Computed values

Task: estimate the hybrid DFT (HSE06) result for the (10$\bar{1}$0) face of trigonal Ti$_{3}$TaIn$_{2}$ (P$\bar{3}$m1, No. 164) (12.1 Å film).
Answer: computed electronic band gap 0.00 eV

Task: estimate the HSE03 result for the (100) face of monoclinic NbW$_{4}$ (C2/m, No. 12) (19.4 Å film).
Answer: computed electronic band gap 0.00 eV

Q: What does r²SCAN+D3(BJ)+SOC give for the (11$\bar{2}$0) face of hexagonal NbRuGe (P$\bar{6}$m2, No. 187) (6.4 Å film)?
A: The computed electronic band gap is 0.00 eV.

Q: What does DFT (PBEsol) give for monoclinic Mg$_{2}$Zn$_{3}$Se$_{4}$Te (Cm, No. 8)?
A: The computed electronic band gap is 0.49 eV.

Task: estimate the hybrid DFT (HSE06) result for orthorhombic Hf$_{3}$P (Cmcm, No. 63).
Answer: computed electronic band gap 0.00 eV

Task: estimate the r²SCAN+D3(BJ) result for monoclinic TaNb$_{5}$C$_{3}$Se$_{6}$ (Cm, No. 8).
Answer: computed electronic band gap 0.00 eV

Q: What does HISS give for a (11$\bar{2}$0)-oriented film of LaAuAs (about 9 Å thick (on the ordered crystal's own axes))?
A: The computed electronic band gap is 0.00 eV.

Q: What does hybrid DFT (HSE06) give for the (110) face of tetragonal MnPdGa$_{2}$ (P4/mmm, No. 123) (5.9 Å film)?
A: The computed electronic band gap is 0.00 eV.

Q: What does HISS give for the (001) face of tetragonal Li$_{2}$O (P4$_{2}$/mnm, No. 136) (9.2 Å film)?
A: The computed electronic band gap is 5.11 eV.
In the lab, bulk Li2O (Fm-3m) shows a band gap of 8.0 eV (single crystal).

Q: What does SG4 give for GeO5SnZn (C2/c, No. 15)?
A: The computed electronic band gap is 1.86 eV.

Q: What does hybrid DFT (HSE06) give for the (111) surface of Y6In2C (Fm-3m) (11.2 Å film)?
A: The computed electronic band gap is 0.00 eV.

Q: What does hybrid DFT (HSE06) give for orthorhombic KIn$_{2}$F$_{7}$ (Cmmm, No. 65)?
A: The computed electronic band gap is 6.10 eV.

Q: What does hybrid DFT (HSE06) give for the (100) face of tetragonal Mg$_{2}$HfGa$_{5}$ (I4/mmm, No. 139) (8.0 Å film)?
A: The computed electronic band gap is 0.00 eV.

Q: What does hybrid DFT (HSE06) give for the (100) surface of Mg2AgGaS4 (I-42m) (8.5 Å film)?
A: The computed electronic band gap is 2.57 eV.

Q: What does hybrid DFT (HSE06) give for the (10-11) surface of La4ZnAl2 (R-3m) (13.4 Å film)?
A: The computed electronic band gap is 0.00 eV.

Task: estimate the hybrid DFT (HSE06) result for monoclinic Pb$_{6}$Sn$_{2}$Te$_{3}$S$_{5}$ (Cm, No. 8).
Answer: computed electronic band gap 0.70 eV

Task: estimate the DFT (PBEsol) result for the (110) surface of Ti3Al7 (C2/m) (15.0 Å film).
Answer: computed electronic band gap 0.00 eV

Q: What does HSE12 give for the (100) surface of Cs2PtHgBr6 (I4/mmm) (11.7 Å film)?
A: The computed electronic band gap is 2.43 eV.

Task: estimate the PBEsol+DMFT result for the (11$\bar{2}$0) face of rhombohedral CrZrCN (R3m, No. 160) (4.7 Å film) (remark: not the ground state).
Answer: computed electronic band gap 0.00 eV

Task: estimate the vdW-DF2 result for rhombohedral ordered Sn$_{0.6}$Si$_{0.2}$Ge$_{0.2}$ (R3m, No. 160).
Answer: computed electronic band gap 0.00 eV

Q: What does DFT (PBEsol) give for tetragonal VSnO$_{4}$ (I4$_{1}$md, No. 109)?
A: The computed electronic band gap is 0.00 eV.

Task: estimate the DFT (r2SCAN) result for tetragonal TaW$_{4}$ (I4/m, No. 87).
Answer: computed electronic band gap 0.00 eV

Q: What does hybrid DFT (HSE06) give for monoclinic CsKAcBiTe$_{4}$ (P2/m, No. 10)?
A: The computed electronic band gap is 1.93 eV.

Q: What does hybrid DFT (HSE06) give for a (10$\bar{1}$0)-oriented film of Cu$_{2}$Al (about 11 Å thick ({211} on the underlying cubic axes), with Ag for the outermost Al)?
A: The computed electronic band gap is 0.00 eV.